DFT results

elementary step CHCCHC* + O* → CCHCC* + OH* on Co(0001) by r2SCAN+rVV10//rev-vdW-DF2 (remark: not checked against measurements; its magnetic state may differ from rev-vdW-DF2's) => reaction energy for separately adsorbed reactants and products 0.37 eV
Ru(0001) whose terrace holds 1.0 Cl atoms per nm², etch step *RuOCl + *Cl → RuOCl2(g) (the Ru is an adatom, and takes Cl from the terrace), 1.01 nm² surface cell by rev-vdW-DF2//r2SCAN+rVV10 (remark: not checked against measurements; its electronic state is in doubt; the open-shell product is less sure) => reaction energy including product desorption 5.63 eV, ΔE_des of the gaseous product 4.78 eV
amorphous SiO2 with 4.1 OH per nm², reaction O-H* + HfCl4 → O-HfCl3* + HCl at a full inhibitor layer of trimethoxy(propyl)silane (bound by Si(nPr)(OMe)3 + H* → SiC5H13O2* + CH4O; 2.8 per nm²), less one molecule per cell,, 1.45 nm² cell by HSE06-D3(BJ)//r2SCAN+rVV10 (remark: not checked against measurements; one patch of a glass that a learned potential made; the slab has a lower form) => final-state energy with products adsorbed, relative to reactants at infinite separation -1.28 eV
dissociation of adsorbed OH into adsorbed H and O on Mo(111) by r2SCAN+rVV10//rev-vdW-DF2 (remark: not checked against measurements) => reaction energy for separately adsorbed reactants and products -0.64 eV
CHCH(CH)O(ads) → CHCH(C)O(ads) + H(ads) on the Ir(211) surface by RPBE//rev-vdW-DF2 (remark: not checked against measurements) => reaction energy for separately adsorbed reactants and products -0.12 eV
SiHBr(ads) → SiBr(ads) + H(ads) on Si-terminated C54-phase TiSi₂(111) by optB88-vdW//rev-vdW-DF2 (remark: not checked against measurements) => reaction energy for separately adsorbed reactants and products 0.13 eV
amorphous Si₃N₄ with 4.3 NH₂ and 4.3 NH per 100 Å² of surface, reaction [C4H8O]* + Ru(dmbd)(CO)3 → [C4H8O]Ru(dmbd)(CO)2* + CO (Ru(dmbd)(CO)3 = tricarbonyl(2,3-dimethylbutadiene)ruthenium) at a full inhibitor layer of butanal (bound by butanal → C4H8O*; 0.9 per nm²), 1.16 nm² supercell by HSE06-D3(BJ)//r2SCAN+rVV10 (remark: not checked against measurements; a spectator ligand has slipped on or left its metal; its edge-sharing tetrahedra may be unusually reactive; one patch of a glass that a learned potential made; the slab has a lower form) => final-state energy with products adsorbed, relative to reactants at infinite separation 1.63 eV, reaction energy from the separated reactants to the separated products 1.87 eV
bond scission in SiClF₃* yielding SiClF₂* + F* on hexagonal MoSi₂(10-11) terminated by Si atoms by optB88-vdW//rev-vdW-DF2 (remark: not checked against measurements) => reaction energy for separately adsorbed reactants and products -0.26 eV
SiClCH₃(a) → SiCH₃(a) + Cl(a) on the Si-terminated (111) face of NiSi₂ by RPBE//rev-vdW-DF2 (remark: not checked against measurements) => reaction energy for separately adsorbed reactants and products -0.31 eV
OH-covered wurtzite ZnO(0001) with 5.6 bridging OH groups per nm², reaction O-ZnEt* + O3 → O-Zn(CH2CH2-OOOH)* (oxidant's insertion; following O-H* + ZnEt2 → O-ZnEt* + C2H6; the grafted Zn is bonded to one O and one OH of the surface), 1.08 nm² surface cell by r2SCAN+rVV10 (remark: not checked against measurements; the polar slab has an unscreened field) => reaction energy from separated reactants to product -2.38 eV, energy of reaction from isolated reactants to product, at the best site identified -2.93 eV
hydroxylated m-HfO₂(001), OH_br density = 7.6 nm⁻² (br = bridging), reaction O-H* + (O)2HfCl2* → (O)3HfCl* + HCl (later ligand exchange; following O-H* + HfCl4 → O-HfCl3* + HCl and then O-H* + O-HfCl3* → (O)2HfCl2* + HCl; the grafted Hf is bonded to three O of the surface; one surface proton has also moved), 1.06 nm² surface cell by r2SCAN+rVV10 (remark: not checked against measurements; may be largely strain) => reaction energy to the separated products 1.88 eV, E_rxn, adsorbed final state, no desorption 1.51 eV, energy of desorption of the gaseous product 0.36 eV
SiFI₂* → SiFI* + I* on Ru/Si-terminated RuSi(110) with the CsCl structure by RPBE//rev-vdW-DF2 (remark: not checked against measurements) => reaction energy for separately adsorbed reactants and products -0.05 eV